When Mg₅Ga₄ [C2/m] is calculated with r2SCAN, the hyperbolic spectral bandwidth Δ(ħω) is 0.00 eV and the mean interband ε″ (800–2500 nm) is 41. When Rb₂PbNpS₄ [P2/m] is calculated with r2SCAN+rVV10, the EFG tensor eigenvalue Vzz for Pb is 3.61 ×10²¹ V/m² and the asymmetry parameter η of the Pb EFG tensor is 0.13. We ran r2SCAN on Pd₅AlSn [P4/mmm] and found that its volume-specific absorption cross-section σ_abs/V of a small sphere in H₂O (400–700 nm) is 20 μm²/μm³ and its volume-specific absorption cross-section σ_abs/V of a small sphere in H₂O (700–1350 nm) is 4.1 μm²/μm³. We ran r2SCAN+rVV10 on HgZnTe₂ [P4̄m2] and found that its band gap pressure coefficient is 72.6 meV/GPa, its calculated band-gap deformation potential dE_g/d ln V is -3.46 eV, its calculated rate of change of the minimum vertical gap with the natural logarithm of volume is -3.46 eV and its bulk modulus of elasticity is 47.7 GPa. When TiTa₂Se₂S₄ [P3m1] is calculated with r2SCAN+rVV10, the mean Bader charge on titanium atoms is 1.63 e, the mean Bader charge on tantalum atoms is 1.88 e, the mean Bader charge on selenium atoms is -0.81 e and the mean Bader charge on sulfur atoms is -0.94 e. When InBi [P4/nmm] is calculated with r2SCAN+rVV10, the distance between the nearest indium and bismuth atoms is 3.08 Å. When Y₂NiSn₂ [C2/m] is calculated with r2SCAN, the E_form is -0.75 eV/atom. We ran r2SCAN on SrPt3Al2 [P6/mmm] and found that its elastic modulus c11 is 231 GPa, its elastic modulus c12 is 75.9 GPa, its elastic modulus c13 is 92.4 GPa, its elastic modulus c33 is 281 GPa and its elastic modulus c44 is 68.6 GPa. When Ba₂Zr₃S₈ [C2/m] is calculated with r2SCAN+rVV10, the elastic modulus c46 is 3.7 GPa. We ran r2SCAN on LaTiTaO6 [C2] and found that its mean Bader charge on lanthanum atoms is 2.29 e, its mean Bader charge on titanium atoms is 2.33 e, its mean Bader charge on tantalum atoms is 2.99 e and its mean Bader charge on oxygen atoms is -1.27 e. We ran r2SCAN+rVV10 on LiInI₂ [Pnma] and found that its volume is 35.4 Å³/atom. When MoRh3Ga2 [P4/mmm] is calculated with r2SCAN, the volume is 13.8 Å³/atom. We ran HSE06 on La₃MoO₇ [Pmn2₁] and found that its largest sphere-integrated Mo moment magnitude is 0.52 μ_B. When Ag3PtI2Cl6 [C2/m] is calculated with r2SCAN+rVV10, the distance between the nearest platinum and chlorine atoms is 2.33 Å, the distance between the nearest silver and iodine atoms is 2.77 Å and the distance between the nearest silver and chlorine atoms is 2.78 Å. We ran r2SCAN on Ca₅Pd₂Au₂ [Cmce] and found that its volume is 25.5 Å³/atom. When C₁₀H₁₈CoN₂O₈ [P2₁/c] is calculated with r2SCAN+rVV10 shifted to the HSE06 gap, the refractive index at 589 nm in a direction 46° from the a axis is 1.52, the n (λ = 589 nm, E at 21° to c) is 1.67 and the b-axis refractive index at 589 nm is 1.68.